formula; space group; method; result; experimental value
monoclinic As2TeSeS; Cc, no. 9; optB86b-vdW; volume 28.8 Å³/atom; -
monoclinic LuMoO3; P21/c, no. 14; DFT-r2SCAN; net moment 0.00 μB/atom; -
tetragonal CaCuN; P42/mmc, no. 131; DFT-r2SCAN; "density 4.31 g/cm³; energy above competing phases -62 meV/atom; cohesive energy 4.25 eV/atom"; -
hexagonal NbWMn4; P63mc, no. 186; DFT-r2SCAN; "density 9.80 g/cm³; energy above competing phases 54 meV/atom; cohesive energy 4.53 eV/atom; states at Fermi level 0.62 per eV per atom"; -
triclinic Cu2Ga2TaSe5; P-1, no. 2; r2SCAN+rVV10; energy of formation -0.56 eV/atom; -
monoclinic AuSb4P5; P21, no. 4; r2SCAN+rVV10; volume 23.8 Å³/atom; -
orthorhombic Ti4O5N; I212121, no. 24; DFT-r2SCAN; "density 4.46 g/cm³; energy above competing phases 99 meV/atom; cohesive energy 6.65 eV/atom; states at Fermi level 0.50 per eV per atom"; -
monoclinic TlAgSe; P21/m, no. 11; DFT-r2SCAN; "density 8.38 g/cm³; cohesive energy 2.81 eV/atom"; TlAgSe (TiNiSi type, Pnma): density 8.93 g/cm³ (X-ray diffraction)
YCoSi2; R-3m; DFT-r2SCAN; bulk modulus 134 GPa; -
Fe7Co3Al10; P2/m; DFT-r2SCAN; "shear modulus 99 GPa; Young's modulus 242 GPa"; -
ZrTiCr2Ge2; I4mm; DFT-r2SCAN; "density 6.57 g/cm³; energy above competing phases 48 meV/atom; cohesive energy 4.69 eV/atom; states at Fermi level 0.47 per eV per atom"; -
MnZrSe3; R-3; r2SCAN+rVV10; net moment 0.00 μB/atom; -
trigonal Sc3GaN4; P3m1, no. 156; DFT-r2SCAN; "density 4.74 g/cm³; energy above competing phases 33 meV/atom; cohesive energy 6.02 eV/atom; states at Fermi level 0.07 per eV per atom"; -
tetragonal Mn4Al2B4O12Te; I-42m, no. 121; r2SCAN+U; weak magnetisation μ0M 6.5 mT; -
LiFeRh4Ga6; C2/m; DFT-r2SCAN; net moment 0.00 μB/atom; -
orthorhombic K2BaTe2; Cmc21, no. 36; r2SCAN+rVV10; computed least direct gap 2.53 eV; -